Calculations on a surface Cu atom (bonded to 8 Cu, and to Si of the adsorbate; level with the adsorbate-free surface's top heavy atom) beside reacted trisilylamine (split into H8NSi3 (on Cu) and H (on Cu)) on bare Cu(100) (coverage 0.99 per nm²) with r2SCAN ΔSCF on r2SCAN+rVV10 geometries (remark: its lab check passed, but had no case like this; other products may be lower) yield a core-level Cu 2p3/2 binding energy (from the Fermi level, calibrated to one measured line) of 932.73 eV, a core-level Cu 2p3/2 binding-energy shift (relative to the substrate's own line) of -0.07 eV, an initial-state part of the Cu 2p3/2 shift (relative to the substrate's own line) of -0.26 eV and a final-state (screening) part of the Cu 2p3/2 shift (relative to the substrate's own line) of 0.19 eV.